Formula & Symmetry & System & Functional & Remark & Base-10 logarithm of the number of vacancies per host atom needed to bind half of the argon atoms at 100 °C & Base-10 logarithm of the number of vacancies per host atom needed to bind half of the argon atoms at 400 °C & Base-10 logarithm of the number of vacancies per host atom needed to bind half of the argon atoms at 800 °C \\
\hline
ruthenium monoaluminide (RuAl) & Pm$\bar{3}$m, No. 221 & one Ar atom captured by the Ru monovacancy & PBEsol on rescaled r²SCAN geometries & not checked against measurements; the small cell strains the interstitial, raising its energy & -79.3 & -43.9 & -27.5 \\